PBE+rVV10L predicts that a (110) film of PtAl (about 13 Å thick) has a work function of 4.83 eV.

HSE06@PBE gives a freestanding sheet of orthorhombic InBr [Cmcm] (thickness 1 layer) an electron affinity of 2.29 eV.

HSE06@PBE predicts that W2S3Se [Pmn21] has a calculated widest gap near the Fermi level of 1.368 eV and a calculated gap between filled and empty levels of 1.368 eV.

DFT-LDA predicts that a freestanding sheet of AlN has an ionization energy of 5.63 eV.

DFT (PBE) gives a (11-20) slab of rhombohedral AlZn [R-3m] (4.3 Å slab) (remark: doubtful: the k-mesh, or the interpolation on it, may be too coarse) a density of states within about 0.2 eV of the Fermi level of 0.425 states/eV per atom.

DFT-LDA predicts that a freestanding sheet of orthorhombic ordered Sn₀.₅Ge₀.₅Se [Pmc2₁] (2L) has a hole mass (harmonic mean over directions) of 0.237 m_e.

DFT (PBEsol) predicts that orthorhombic NiCoRu₂ [Pmmm] (remark: doubtful) has a net magnetic moment of 0.28 μB/atom.

DFT (PBEsol) gives monoclinic PtSeS [P2₁/c] a volume of 21.3 Å³/atom.

HSEsol predicts that the (100) surface of Hg2ZnSeTe2 [Imm2] (6.6 Å film) has a calculated band gap of 1.47 eV.

DFT (r2SCAN) predicts that trigonal Ge₂₃AsSi₈ [P3m1] has a calculated gap between filled and empty levels of 0.000 eV.

PET-OMat-S (machine-learned potential) gives monoclinic Cu₆Ni [C2/m] a shear modulus (Hill average) of 55.86 GPa, a Young's modulus (Hill average) of 149.3 GPa, a Poisson's ratio (Hill average) of 0.337, a longitudinal speed of sound in a polycrystal of 5.023 km/s, a transverse speed of sound in a polycrystal of 2.492 km/s and an elastic Debye temperature of 367.8 K.

DFT (PBEsol) gives S substituting for Br in Na4PBr [R-3m] (1 in 4) (remark: doubtful: the moment doesn't fit the electron count, so bands are partly filled on this k-mesh) a net spin moment of the cell of 0.776 μB and a largest spin moment on one atom of 0.072 μB.